Simulation summary

r2SCAN run on orthorhombic TiW3Si2 (space group Fdd2) finished: atomic volume = 14.5 Å³/atom